DFT-r2SCAN predicts that the (100) facet of tetragonal GaI4Na3 in I4/mmm (9.6 Å film) has an ionization energy of 5.08 eV. DFT-PBEsol gives the (11-20) surface of MgZn4S3Te2 in R3m (8.0 Å film) an ionization energy of 5.63 eV. DFT-HSE06 gives a free-standing 2D crystal of HfS6SnZr an ionization energy of 7.32 eV. HISS predicts that the (001) facet of monoclinic BiCa2F in P21/c (13.8 Å film) has an ionization energy of 3.78 eV. DFT-r2SCAN gives the (010) facet of monoclinic Ca6SeTe5 in C2/m (13.2 Å film) an ionization energy of 4.62 eV. DFT (LDA) predicts that the (100) facet of tetragonal AsLi2S4Tl in I-42m (16.5 Å film) has an ionization energy of 6.08 eV. SCAN gives the (11-20) facet of rhombohedral AsLaSSr in R3m (6.5 Å film) an ionization energy of 3.54 eV. HISS predicts that the (11-20) surface of CdZn3Se3Te in P3m1 (6.2 Å film) has an ionization energy of 6.40 eV.